Computed values

Calculations on the band of the Si-N stretch of NH2 bonded to Si (2 modes per cell) at the reacting site before the step N-H* + SiMe3(NMe2) → N-SiMe3* + HNMe2 on β-Si3N4(10-10) functionalized with NH2 at 4.5/nm² and NH at 4.5/nm² (computational cell 1.3 nm² in area) with r²SCAN+rVV10 (remark: not checked against measurements) yield an IR band intensity per simulation cell (electric field along the surface normal) of 70 km/mol.
With r²SCAN+rVV10, we obtain for the band of the antisymmetric deformation of CH3 bonded to In (4 modes per cell) at the reacting site after the step InMe3 → InMe2* + Me* on bare (111)-oriented Rh (computational cell 1.0 nm² in area) (remark: such values missed their lab check in r2SCAN+rVV10; the product may have lower forms) a harmonic vibrational frequency of the band's lowest mode of 1414 cm-1 and a harmonic frequency ω of the band's highest-frequency mode of 1434 cm-1.
With HSE06 ΔSCF, we obtain for an Al atom (bonded to 3 N at 1.85 to 1.89 Å; 2.0 Å from the defect's centre; 5.8 Å into the Al0.25Ga0.75N from the interface at the metal face (0001) of Al0.25Ga0.75N) at an N vacancy (charge +1; 5.8 Å into the Al0.25Ga0.75N from the interface at the N face (000-1) of Al0.25Ga0.75N) in a stack of Si3N4 on the polar planes of Al0.25Ga0.75N (remark: atoms' shifts narrowly missed their lab check; one small model of the interface; the frozen core made Al's shifts 12% off in test molecules) a XPS binding-energy shift of Al 2p from the same atom's defect-free value of 0.64 eV.
With r²SCAN+rVV10, we obtain for the reaction Sn(OiPr)2* + iPrOH(g) → Sn(OiPr)3* + H* (on O) at a top Sn atom (originally bonded to 5 O) on uncovered (110) surface of SnO2 in the rutile structure (periodic surface cell, 1.29 nm² in area) (remark: not checked against measurements; a state may be metastable; sensitive to the slab's thickness) a reaction energy of the ligand's uptake of -0.94 eV.
With all-electron r²SCAN ΔSCF on r²SCAN+rVV10 geometries, we obtain for a C atom (bonded to 3 H and C; one of 2 alike) of gaseous 2,3-dimethyl-1,3-butadiene (dmbd) (isolated, in vacuum) a XPS chemical shift of C 1s vs. C bonded to 4 H in CH4(g) of -0.23 eV.
With rev-vdW-DF2, we obtain for the reaction Ir(MeCp)(cod)* → Ir(cyclo[C(CH2)CHCHCHCH])(cod)* + H* on Ir(111) precovered with 3.7 NH per nm² (1.61 nm² cell, cod: 1,5-cyclooctadiene) (remark: the layer has a lower arrangement that the search missed; the search may have missed a lower arrangement of the layer) a d(C–H) at the transition state for the bond being cleaved of 1.54 Å, an imaginary frequency of the transition state (magnitude, rigid slab) of 758 cm-1, a net QTAIM charge on the adsorbate in the transition state of -0.02 e and a ZPE(TS) − ZPE(reactant state) of -0.16 eV.
Calculations on the aqueous cleavage of the Si-N bond of Si(OPO(OH)2)(OH)2-NHSiH3 (a cluster model of nitride in phosphoric acid) by HF with HCl (3 further explicit waters, etchant at 1 mol/L, its parts already together, associative path) with ωB97M-V/SMD//B3LYP-D4 (remark: this method missed its lab check) yield a G(reactant complex) − G(separated reactants) at 25 °C of -18.1 kJ/mol, a free energy of TS1 (Si–F formation with H transfer) relative to the isolated reactants at 25 °C of -8.6 kJ/mol, a free energy of the adduct intermediate relative to the isolated reactants at 25 °C of -59.8 kJ/mol, a Gibbs free energy change ΔG on going from the separated reactants to the second TS (Si–N scission) at 25 °C of -40.6 kJ/mol and a ΔG of the product complex vs. separated reactants (25 °C) of -85.5 kJ/mol.
Calculations on inward diffusion of C at the Ru(10-11) surface (1.5 C atoms/nm², from its most stable site up to 2.15 Å deep to that 2.15 to 4.3 Å deep) with RPBE on rescaled rev-vdW-DF2 geometries (remark: not checked against measurements; not the effective barrier, as the route passes a lower minimum that would trap the atom) yield a transition-state energy relative to the initial state, excluding zero-point energy of 1.91 eV.
Calculations on oxygen interstitial near the heterointerface of an amorphous ZrO2 film on amorphous SiO2 (0.6 Å inside a-ZrO2 from interface 1, coordinated by 2 O (q = +2) or by 2 Si and 1 Zr (q = -2)) with HSE06 hybrid DFT (remark: one site in one model; the defect moves or rebonds away from this site) yield a net spin polarization N↑ − N↓ in charge state +1 of 1 μB, an O–Si bond length, the shortest bond of the O atom, in charge state +1 of 1.616 Å, an intrinsic atomic orbital charge, O atom, q = +1 of -0.82 e and a largest atomic Hirshfeld spin population, on O, charge state +1 of 0.59 μB.
Calculations on V_As-Zn_Ga in CuAu-I ordered InGaAs2 in #115 (alloy with ordered site occupancies, energetically preferred defect structure taken separately for each charge) with DD-r²SCAN (remark: not checked against measurements) yield a relaxation volume of the defect with charge 0 of -12.0 Å^3, a formation energy sensitivity to equibiaxial tensile strain in the (001) plane for the defect with charge 0, ∂E_form/∂ε of 82 meV/%, a min ∂E_form/∂ε for uniaxial stress along tetragonal [100], tension positive, minimum taken over orientations, charge state q = 0 of -27 meV/% and a maximum strain derivative of the defect formation energy over orientations, uniaxial tension along [100] of the tetragonal cell, charge state 0 of 107 meV/%.
With HSE06 hybrid DFT, we obtain for W_Hf-Si_Hf in monoclinic hafnium oxide in #14 (charge -2, spin 1, about C1 symmetry, nucleus: O with 1 Si at 1.67 Å and 2 Hf at 2.11 to 2.19 Å, 4.43 Å from the atom with the most spin) (remark: may be spin-contaminated) a p-orbital spin population in the atom's PAW sphere of -0.036 electrons.
With RPBE//r²SCAN+rVV10, we obtain for the reaction Fe(CO)5 → Fe(CO)4* + CO (neutral ligand's displacement) on α-cristobalite SiO2(101) with 4.9 single silanols per nm² (1.63 nm² cell) (remark: not checked against measurements) a ΔE_ads before reaction (negative if bound) of 0.29 eV, a reaction energy from separated reactants to separated products of 1.62 eV, an energy of reaction from isolated reactants to adsorbed products, before any product desorbs of 1.73 eV and a desorption energy of the gas-phase product of -0.11 eV.
With rev-vdW-DF2, we obtain for the reaction Al(CH3)3* → Al(CH3)2* + CH3* on Al-terminated θ-CuAl2(001) precovered with 2.2 dmap per nm² (1.83 nm² cell, dmap: 1-dimethylamino-2-propoxide) (remark: this method puts whole depositions too far uphill; the surface itself rearranges) an energy of reaction with all species adsorbed separately of 0.26 eV.
Calculations on the gas-phase H/Cl exchange between tungstenocene dihydride and TiCl4, forming Cp2WHCl and TiHCl3 with transition-state theory with Eckart tunneling on ωB97M-V//ωB97X-D3(BJ) (remark: not checked against measurements) yield a log₁₀ reaction probability per collision (100 °C, high-pressure limit) of -18.0, a log₁₀ reaction probability per collision (200 °C, high-pressure limit) of -15.5, a log₁₀ reaction probability per collision (300 °C, high-pressure limit) of -13.8 and a log₁₀ reaction probability per collision (400 °C, high-pressure limit) of -12.7.
With GGA-PBEsol, we obtain for a (101) superlattice of rutile TiO2 and SiO2 (3 and 1 cation planes in turn, stress-free, space group P21/c) (remark: not checked against measurements) a lowest zone-center optical phonon frequency of the 48-atom cell without LO-TO splitting of 61 cm-1 and a maximum optical phonon frequency at Γ (48-atom cell, LO–TO splitting neglected) of 828 cm-1.
Calculations on Mg at the coherent interface of Cu(111) with two sheets of h-BN (one solute atom per 0.66 nm², matched at 1:1 surface cells, rotated by 0°, BN strained by 0.7% and 0.7%) with rev-vdW-DF2 (remark: the same calculation in r2SCAN missed its lab check; an idealized interface, with no sites tried inside the BN) yield a Rice-Wang embrittlement energy per solute atom, signed negative for embrittlers and positive for cohesion enhancers, solute ending up on the Cu fracture surface of -0.09 eV.
With GGA-PBEsol, we obtain for vacancy-mediated diffusion of substitutional Cr paired with a vacancy on the Al sublattice along the Σ3 (111)[1-10] symmetric tilt boundary of CsCl-type IrAl (remark: not checked against measurements) a [1-10] migration barrier of 1.43 eV, a [11-2] migration barrier of 1.43 eV, an excess migration barrier over bulk for the easiest direction of -2.16 eV and a migration barrier in the easiest direction minus the bulk's, plus the segregation energy of -0.66 eV.
Calculations on K migration by the vacancy mechanism in NiAl in Pm-3m (on Al's site, paired with a vacancy of Al, rich limits set by the pure elements or spontaneous vacancies, ignoring other compounds) with r2SCAN meta-GGA (remark: this method missed its lab check; diffusion in real samples may be far faster) yield an activation energy of diffusion with equilibrium vacancies, Ni-rich of 2.56 eV and an activation energy of diffusion with equilibrium vacancies, Al-rich of 3.62 eV.
With r2SCAN meta-GGA, we obtain for an O atom (neighbours Ga at 1.85 Å (which has 4 O), Ga at 1.94 Å (4 O), Ga at 2.00 Å (5 O), Zn at 2.13 Å (4 O); 3.28 Å from the defect) at an O vacancy (charge +2; the missing O was bonded to 2 Ga and 1 Zn; nearest metals Ga at 2.7 Å, Ga at 3.2 Å, Ga at 3.3 Å, Zn at 3.4 Å and Ga at 3.5 Å) in amorphous ternary oxide containing gallium and zinc in a mole ratio of 1 to 1 (remark: not checked against measurements; a learned potential made the glass; includes a lasting rearrangement of the glass; without the cell's charged background, about 0.2 eV higher per unit of positive charge; with the core hole its sign may differ) an initial-state O 1s core-level binding energy shift relative to the O average in the defect-free film of 0.99 eV and an O 1s BE shift (initial state only, same atom, defective minus pristine) of -0.25 eV.
With harmonic transition-state theory on optB88-vdW//rev-vdW-DF2, we obtain for the reaction MoF2* + H* → MoF* + HF* on Si-terminated Mo5Si3(110) (remark: the same calculation in rev-vdW-DF2 missed its lab check on barriers; the saddle is only one stage's, and another may be higher; DFT didn't follow the whole path) a 200 °C forward rate constant per site at unit coverages, log10(k/s⁻¹) of 0.6, a 300 °C forward rate constant per site at unit coverages, log10(k/s⁻¹) of 2.9, a 400 °C forward rate constant per site at unit coverages, log10(k/s⁻¹) of 4.4 and a log10 of the reverse rate coefficient in s⁻¹ per surface site at 300 °C, for unit coverages of the reacting species of 10.8.
Calculations on interstitial Fe inside the layer in free-standing monolayer InSe with r²SCAN+rVV10 (remark: its charges may be different centres; such values missed their lab check) yield a (2+/+) thermodynamic transition level above the valence band edge of -0.33 eV, a (2+/+) thermodynamic transition level below the conduction band edge of 2.41 eV and a vacuum-referenced (+2/+1) charge transition level of -6.60 eV.
Calculations on an ordered monolayer of the carboxylic acid C7H6O2 (R-COOH → RCOO* + ½ H2, R = phenyl) on bare ZrN(100) with r²SCAN+rVV10 on rev-vdW-DF2 geometries (remark: not checked against measurements; a small difference, which magnifies errors) yield a reaction energy per additional molecule as coverage goes from 3.18 to 3.82 nm⁻² (negative if favourable) of -4.0 eV and a reaction energy per additional molecule as coverage goes from 3.82 to 4.77 nm⁻² (negative if favourable) of -3.9 eV.
Calculations on the band of the scissor of NH2 bonded to Al and Hf (one mode per cell) at the reacting site before the step N-H* + N-Hf(NH2)3* → (N)2Hf(NH2)2* + NH3 (earlier: HfCl4 binds at N-H and loses Cl as HCl, then NH3 replaces the grafted group's Cl with NH2, releasing HCl (three times)) on NH2/H-terminated AlN(10-10) (one NH2 on each surface Al, one H on each surface N) (computational cell 0.9 nm² in area) with rev-vdW-DF2 yield a harmonic frequency ω of 1551 cm-1.
With ωB97M-V/SMD//B3LYP-D4 with 12 explicit outer waters and a learned potential's vibrations, we obtain for the aqueous conversion of [Ce(O2)(H2O)7]²⁺ (tricapped trigonal prismatic, singlet, ligand bound by 2 O) to [Ce(O2)(H2O)6]²⁺ (dodecahedral, singlet, ligand bound by 2 O) (balanced by liquid water; ligand, in any protonation state: peroxide) (remark: not checked against measurements; unsure by about 10 kJ/mol) a ΔG° at 25 °C of 22.0 kJ/mol.